DFT results

crystal & symmetry & case & method & stiffness of the softest long-wavelength acoustic wave (at 15% tensile strain) [GPa] \\
\hline
RuAl & Pm-3m, No. 221 & uniaxial tension along [100] superimposed on a constant hydrostatic pressure of 8 GPa, other stress components relaxed, stress and strain relative to the hydrostatic state & r2SCAN & 59.6 \\